Simulation summary

compound  space group  case  theory  remark  result
tetragonal Ir$_4$Zn$_5$  I4/mmm, No. 139  -  r2SCAN+SOC  doubtful: it includes the strain energy of another functional's geometry  ΔE$_f$ -0.15 eV/atom
trigonal PbMn$_2$Cl$_6$ (10$\bar{1}$1)  P$\bar{3}$1m, No. 162  12.4-Å-thick slab  hybrid DFT (HSE06)  -  average nearest-neighbor distance ⟨d$_{NN}$⟩ 2.515 angstrom; film thickness measured between the outermost atomic centers 11.51 angstrom; separation of the closest pair of atoms 2.406 angstrom
CsCl-type IrAl  -  Cr dopant on an Al site, 1 of 16 replaced  DFT (r2SCAN)  -  lattice parameter a 2.996 angstrom; mean distance between the dopant and its 8 nearest neighbours 2.622 angstrom; relative change in volume per atom 0.290 %
Ir3InB  Pm-3m  neutral In vacancy, 40-atom cell  optB88-vdW  -  density of states within about 0.4 eV of the Fermi energy 0.454 states/eV per atom
rhombohedral Nb$_6$Zn$_7$  R$\bar{3}$m, No. 166  In dopant on a Zn site (6-fold site), 1 of 28 replaced  WC  -  density of states within about 0.4 eV of the Fermi energy 0.666 states/eV per atom
LiLaPtSn  F-43m  Pd substituting for Pt, 1 in 8  WC  doubtful: it includes the strain energy of another functional's geometry  energy of substitution 0.28 eV
CsRbIn2Br4  C2  -  hybrid DFT (HSE06)  doubtful: it relaxed to a cell whose proportions differ from the given one's by over 8%  average volume per atom 43.2 Å^3/atom
V6IrAu  Pm-3  neutral B interstitial, 32-atom cell  DFT (r2SCAN)  -  greatest distance moved by any host atom 0.464 angstrom